Computed values

Crystal, Symmetry, Case, Functional, Remark, "Q (V_Ni mechanism, equilibrium, Ni-rich, from the most stable site) [eV]", "Activation energy for Ni-vacancy-mediated diffusion at equilibrium under Si-rich conditions, referenced to the most stable site [eV]"
Ni2Si, Pnma, "dissolved Be, rich limits set by the pure elements or spontaneous vacancies, ignoring other compounds", optB86b-vdW on r2SCAN geometries, the same calculation in r2SCAN missed its lab check, 4.26, 1.35